| crystal | symmetry | system | method | remark | result |
|---|---|---|---|---|---|
| baddeleyite-type HfO2 | - | Ta–Ba complex (TaHf–BaHf), net spin 0 μB at charge -1 and 1 μB at charge -2 | DD-r²SCAN | - | mass-weighted displacement ΔQ between the charge states (-1/-2) 2.69 amu^½ Å; largest displacement of an atom between the charge states (-1/-2) 0.27 Å |
| interstitial H near the interfaces of the HfO2/SiO2/Si(001) structure | - | 2.0 Å into the amorphous HfO2 from interface 3, the second interface of SiO2 with HfO2, bonded to 1 O at charge +1, bonded to 2 Hf at charge -1 | HSE06 | one site in one model; its depth differs with its charge; this method missed its lab check; includes rebonding | mass-weighted displacement ΔQ between the charge states (+1/-1) 13.1 amu^½ Å |
| cubic Y2O3 | - | Zr-on-Y substitution (ZrY), on the Y site with 6 O neighbours at a mean 2.28 Å, net spin 0 μB at charge +1 and 1 μB at charge 0, in a metastable form at charge +1 | r2SCAN | - | mass-weighted displacement ΔQ between the charge states (+1/0) 2.43 amu^½ Å; largest displacement of an atom between the charge states (+1/0) 0.17 Å |
| ordered Hf0.5Zr0.5O2 | Pc | N interstitial defect (N_i), net spin 1 μB at charge -2 and 0 μB at charge -3 | HISS | one charge is never the lowest (negative U); the same atoms are lower as another defect | mass-weighted displacement ΔQ between the charge states (-2/-3) 3.65 amu^½ Å; largest displacement of an atom between the charge states (-2/-3) 0.18 Å |
| corundum (Al2O3) | - | vacancy–F complex (VO–FO), net spin 1 μB at charge 0 and 0 μB at charge -1 | HSE06 | - | mass-weighted displacement ΔQ between the charge states (0/-1) 1.51 amu^½ Å; largest displacement of an atom between the charge states (0/-1) 0.16 Å |
| cubic GaAs | - | vacancy–Sn complex (VAs–SnGa), net spin 1 μB at charge +1 and 0 μB at charge 0, in a metastable form at charge +1 | r2SCAN | one charge is never the lowest (negative U) | mass-weighted displacement ΔQ between the charge states (+1/0) 10.39 amu^½ Å; largest displacement of an atom between the charge states (+1/0) 0.88 Å |
| interstitial O near the monoclinic HfO2(001)/amorphous SiO2 interface | - | 0.1 Å into the amorphous SiO2 from interface 2, bonded to 2 Si at charge 0, bonded to 2 Si at charge -2 | HSE06 | one site in one model; includes a wider rearrangement of the stack; the defect moves or rebonds away from this site; its depth differs with its charge; this method missed its lab check; includes rebonding | mass-weighted displacement ΔQ between the charge states (0/-2) 14.9 amu^½ Å |
| interstitial H near the interface of SiO2 on Si0.5Ge0.5(001) strained to Si | - | 8.6 Å into the Si0.5Ge0.5 from interface 1, bonded to 1 Ge + 1 Si at charge +1, bonded to 1 Si at charge -1 | HSE06 | one site in one model; includes a wider rearrangement of the stack; this method missed its lab check; includes rebonding | mass-weighted displacement ΔQ between the charge states (+1/-1) 23.4 amu^½ Å |
| diamond (C) | - | substitutional Au dopant (AuC), net spin 2 μB at charge +1 and 3 μB at charge 0 | HSE06 | the spin is unsure | mass-weighted displacement ΔQ between the charge states (+1/0) 1.12 amu^½ Å; largest displacement of an atom between the charge states (+1/0) 0.08 Å |
| quartz (SiO2) | P3221 | Na–Ge complex (Na_i–Ge_Si), net spin 1 μB at charge 0 and 0 μB at charge -1, in a metastable form at charge 0 | HISS | it has rearranged away from the named sites; one charge is never the lowest (negative U) | mass-weighted displacement ΔQ between the charge states (0/-1) 3.10 amu^½ Å; largest displacement of an atom between the charge states (0/-1) 0.19 Å |
| O at an interstitial site near the interface between (0001)-oriented 4H-SiC and its Al2O3 overlayer | - | 0.4 Å into the amorphous Al2O3 from interface 2, the C face, (000-1), of 4H-SiC against Al2O3, bonded to 1 C + 2 Si at charge +2, bonded to 1 Al + 1 C at charge -2 | HSE06 | one site in one model; its depth differs with its charge; this method missed its lab check; includes rebonding | mass-weighted displacement ΔQ between the charge states (+2/0) 15.1 amu^½ Å |
| 4H-SiC | - | vacancy–Ga complex (VSi–GaSi), on the hexagonal site of Si and the hexagonal site of Si, net spin 2 μB at charge -1 and 3 μB at charge -2 | HISS | the same atoms are lower as another defect; the spin is unsure; may be a broken-symmetry spin state; the pair isn't bound at some charges | mass-weighted displacement ΔQ between the charge states (-1/-2) 0.70 amu^½ Å; largest displacement of an atom between the charge states (-1/-2) 0.07 Å |
| Si2N2O | Cmc21 | Sb-on-Si substitution (SbSi), net spin 1 μB at charge 0 and 0 μB at charge -1 | HISS | - | mass-weighted displacement ΔQ between the charge states (0/-1) 3.11 amu^½ Å; largest displacement of an atom between the charge states (0/-1) 0.31 Å |
| baddeleyite (ZrO2) | - | Ti-on-Zr substitution (TiZr), net spin 0 μB at charge 0 and 1 μB at charge -1 | HSE06 | - | mass-weighted displacement ΔQ between the charge states (0/-1) 1.56 amu^½ Å; largest displacement of an atom between the charge states (0/-1) 0.14 Å |
| wurtzite GaN | P63mc | Cd–Cd complex (CdGa–CdGa), net spin 3 μB at charge +1 and 2 μB at charge 0 | HSE06 | the spin is unsure | mass-weighted displacement ΔQ between the charge states (+1/0) 1.27 amu^½ Å; largest displacement of an atom between the charge states (+1/0) 0.06 Å |
| diamond cubic Si | - | Si–Bi complex (Si_i–Bi_Si), net spin 0 μB at charge +1 and 1 μB at charge 0, in a metastable form at charge 0 | HISS | - | mass-weighted displacement ΔQ between the charge states (+1/0) 1.24 amu^½ Å; largest displacement of an atom between the charge states (+1/0) 0.09 Å |
| hexagonal La2O3 | P-3m1 | Cr-on-La substitution (CrLa), net spin 1 μB at charge +4 and 0 μB at charge +3 | HSE06 | an unsure charge correction | mass-weighted displacement ΔQ between the charge states (+4/+3) 3.54 amu^½ Å; largest displacement of an atom between the charge states (+4/+3) 0.27 Å |
| missing O atom near the interface of noncrystalline Al2O3 with the β-Ga2O3(-201) surface | - | 3.1 Å into the amorphous Al2O3 from interface 1, at a site bonded to 3 Al | HSE06 | one site in one model; one charge is only metastable; a lower structure may be missing; this method missed its lab check; includes rebonding | mass-weighted displacement ΔQ between the charge states (+2/0) 8.3 amu^½ Å |
| O interstitial near the interface between Al2O3 and Ga-terminated GaAs(001) | - | 1.4 Å into the amorphous Al2O3 from interface 2, the lower cation-terminated (001) face of GaAs against Al2O3, bonded to 1 Al + 1 O at charge 0, bonded to 1 Al + 1 Ga at charge -2 | HSE06 | one site in one model; one charge is only metastable; this method missed its lab check; includes rebonding | mass-weighted displacement ΔQ between the charge states (0/-2) 12.7 amu^½ Å |
| β-Ga2O3 | - | Re-on-Ga substitution (ReGa), on the Ga site with 4 O neighbours at a mean 1.84 Å, net spin 0 μB at charge +4 and 1 μB at charge +3, in a metastable form at charge +3 | HSE06 | - | mass-weighted displacement ΔQ between the charge states (+4/+3) 9.94 amu^½ Å; largest displacement of an atom between the charge states (+4/+3) 0.63 Å |
| BN | F-43m | Ni-on-B substitution (NiB), net spin 2 μB at charge +1 and 3 μB at charge 0 | DD-r²SCAN | - | mass-weighted displacement ΔQ between the charge states (+1/0) 0.47 amu^½ Å; largest displacement of an atom between the charge states (+1/0) 0.04 Å |
| tetragonal rutile SnO2 | - | Re-for-Sn substitution, net magnetization 2 μB (q = +1), 3 μB (q = 0) | HISS | - | mass-weighted displacement ΔQ between the charge states (+1/0) 1.36 amu^½ Å; largest displacement of an atom between the charge states (+1/0) 0.10 Å |